Calculated properties

r2SCAN+rVV10 run on Pd3AuH2 [Cmmm], (100)-oriented surface finished: E_surf = 1.35 J m⁻²
HSE run on Li2HgO2 [I4/mmm] finished: calculated E_g^dir = 2.12 eV